Simulation summary

Crystal  Space group  Case  Method  Remark  Result
tungsten disilicide  I4/mmm, no. 139  C interstitial, lowest-energy site, C coordinated by 3 Si and 2 W, C referenced to diamond  r²SCAN  not checked against measurements  dissolution energy neglecting zero-point vibrations 4.76 eV
step Si₃H₈* + F* -> SiH₃SiH₂SiH₂* + HF* on Si-terminated tetragonal MoSi₂(112) at 14.5 F per nm² precoverage  -  in-plane cell area 1.24 nm²  RPBE//rev-vdW-DF2  not checked against measurements; the surface itself rearranges; the layer rearranges into a lower form than its reference; an adsorbed state may be short-lived; the layer rearranges into a higher form than its reference, and a lower one may exist; the layer has a lower arrangement that the search missed; may include a further rebuilding of the surface  reaction energy at infinite separation of the adsorbed species 1.46 eV
α-cristobalite SiO₂(101) slab with single (Q3) silanols at a coverage of 4.9 nm⁻²  -  O atom (in a molecule with no bond to the surface; bonded to H and C; accepting an H bond from O, donating an H bond to O; one of 2 alike) of intact adsorbed ethylene glycol, at a coverage of 0.61/nm²  r2SCAN+rVV10  -  d_O-H 0.97 angstrom; d_O-C 1.43 angstrom; H···acceptor distance of the hydrogen bond accepted from O 1.62 angstrom; H···A contact length of the donated hydrogen bond (A = O) 1.98 angstrom; vertical distance above the highest heavy atom of the adsorbate-free surface 1.5 angstrom
amorphous InGaZnO₄ cooled from the melt at 3 K/ps  -  O atom (neighbours Ga at 1.80 Å (which has 4 O), Zn at 1.94 Å (4 O), Zn at 1.99 Å (5 O); 3.3 Å from the defect) at an O vacancy (charge 0; the missing O was bonded to 2 In, 1 Ga and 1 Zn; nearest metals Ga at 1.5 Å, Zn at 1.8 Å, In at 2.0 Å, In at 2.5 Å and Zn at 3.3 Å), broadening = 1 eV, energy calibrated to expt. ZnO peak  LAK with a full core hole on r2SCAN geometries  not checked against measurements; a learned potential made the glass  σ_peak (O K-edge absorption, 1st of 3 peaks) 0.92 Mb; absolute height of the 2nd of 3 peaks in the oxygen K-edge absorption spectrum 0.98 Mb; O K-edge absorption cross section at the 3rd of 3 peaks 0.39 Mb